Computed values

GGA-PBEsol gives a sheet of Ga₆Te₂SSe₃ a mean in-plane stiffness (2D Young's modulus) of 68.19 N/m.

GGA-PBE predicts that a sheet of Mo2WS3Te3 has a mean in-plane stiffness (2D Young's modulus) of 102.9 N/m.

PET-MAD-S 1.6+D3(BJ) (machine-learned potential) gives a sheet of SnSSe a mean in-plane stiffness (2D Young's modulus) of 62.99 N/m.

GGA-PBE predicts that a sheet of Ga₆Te₂SeS₃ has a mean in-plane stiffness (2D Young's modulus) of 63.98 N/m.

SevenNet-0 (machine-learned potential) gives a sheet of boron nitride a mean in-plane stiffness (2D Young's modulus) of 198.5 N/m.

GFN1-xTB (tight binding) predicts that a sheet of SiGeC2 has a mean in-plane stiffness (2D Young's modulus) of 119.4 N/m.

DFT-LDA predicts that a sheet of aluminium nitride has a mean in-plane stiffness (2D Young's modulus) of 117.2 N/m.

GGA-PBE gives a sheet of VCl3 a mean in-plane stiffness (2D Young's modulus) of 24.89 N/m and a largest single-site spin moment (m_max) of 2.040 μ_B.